| crystal | space group | case | theory | remark | result |
|---|---|---|---|---|---|
| barium silver gold fluoride (BaAgAuF6) | C2, #5 | under +4.5% shear between [001] and [010] | PBEsol | - | lowest optical-branch frequency at the BZ center (negative for an imaginary mode) 47.93 cm⁻¹ |
| FeNi$_3$ | P4/mmm | - | PBEsol+SOC | not the ground state | calculated electronic band gap 0.00 eV |